DFT results

Calculations on the O atom (of those within 4 Å) whose 1s level changes most at an O vacancy (charge 0) in reduced-density amorphous InGaZnO₄ (ρ = 4.75 g cm⁻³) with r2SCAN with half a core hole (remark: such values missed their lab check; a learned potential made the glass; some sites aren't minima in HSE06; some sites include a lasting rearrangement of the glass) yield an O K-edge XAS onset shift vs. the same atom without the defect (mean of 15 sites) of -0.40 eV, a shift of the O K-edge absorption threshold with respect to the same atom in the absence of the defect, minimum across 15 sites of -0.97 eV, a shift in the O K-edge onset energy relative to the same atom in the defect-free structure, highest value among 15 sites of 0.23 eV, a standard deviation (1σ) of the O K-edge absorption onset shift over 15 sites of 0.35 eV, an avg. O K-edge XAS ΔE_onset (3 sites bonded to 2 In + 1 Ga, ref. same atom without defect) of -0.25 eV and a shift of the onset of the O K-edge absorption (relative to the same atom without the defect, mean over the 4 sites where it's bonded to 1 In, 1 Ga and 1 Zn) of -0.62 eV.